Computed values

indium zinc oxide (amorphous, 1 In per 1 Zn), Zn atom (bonded to 5 O at 2.04 to 2.18 Å), no defects, quench #5
functional: HSE06 on r2SCAN geometries
remark: such values missed their lab check; a learned potential made the glass
QCC C_Q for Zn-67: -10.5 MHz

indium zinc oxide (amorphous, 1 In per 3 Zn), Zn atom (bonded to 4 O at 1.92 to 2.02 Å) (the lower in coupling of 2 such), no defects, quench #6
functional: HSE06 on r2SCAN geometries
remark: such values missed their lab check; a learned potential made the glass
QCC C_Q for Zn-67: 7.6 MHz

indium zinc oxide (amorphous, 1 In per 2 Zn), Zn atom (bonded to 4 O; 2.69 Å from the defect) at interstitial H (charge +1; as a hydroxyl; nearest metals Zn at 2.4 Å, Zn at 2.5 Å, Zn at 2.6 Å, Zn at 2.7 Å and In at 2.7 Å)
functional: DFT-r2SCAN
remark: such values missed their lab check; a learned potential made the glass
QCC C_Q for Zn-67: 20.6 MHz
quadrupolar asymmetry parameter ηQ: 0.32

gallium zinc oxide (amorphous, 1 Ga per 5 Zn), Zn atom (bonded to 4 O at 1.90 to 2.20 Å), no defects, quench #7
functional: DFT-r2SCAN
remark: such values missed their lab check; a learned potential made the glass
QCC C_Q for Zn-67: -33.1 MHz
quadrupolar asymmetry parameter ηQ: 0.51